{"compound": "Cl2Ta3Zr2", "space_group": "P-4m2", "method": "DFT (PBE)", "net magnetic moment [μB per atom]": 0.00}
{"compound": "Cs4O12RaU3", "space_group": "Im-3", "method": "r2SCAN meta-GGA", "net magnetic moment [μB per atom]": 0.00}
{"compound": "Ni3S2SnTl", "space_group": "R-3m", "method": "r2SCAN meta-GGA", "remark": "the magnetic order is undecided", "net magnetic moment [μB per atom]": 0.13}
{"compound": "Ge", "method": "DFT (PBE)", "net magnetic moment [μB per atom]": 0.00}
{"compound": "Gd2NCl3", "space_group": "C2/c", "method": "DFT (PBE)", "net magnetic moment [μB per atom]": 0.00}
{"compound": "AlNaPoTe", "space_group": "I2_12_12_1", "method": "HSEsol", "net magnetic moment [μB per atom]": 0.00}
{"compound": "CaF6Po", "space_group": "Fm-3m", "method": "HSE06 hybrid DFT", "net magnetic moment [μB per atom]": 0.00}
{"compound": "SrFeH8", "space_group": "P42/nmc", "method": "DFT (PBE)", "net magnetic moment [μB per atom]": 0.00}
{"compound": "Au3K2", "space_group": "R-3m", "method": "r2SCAN meta-GGA", "net magnetic moment [μB per atom]": 0.00}
{"compound": "MgNbO3", "space_group": "R32", "method": "r2SCAN meta-GGA", "net magnetic moment [μB per atom]": 0.00}
{"compound": "NaB3O5", "space_group": "C2/c", "method": "r²SCAN+rVV10", "net magnetic moment [μB per atom]": 0.00}
{"compound": "Fe3Li2O8Ru", "space_group": "C2/m", "method": "r²SCAN+U", "net magnetic moment [μB per atom]": 0.14}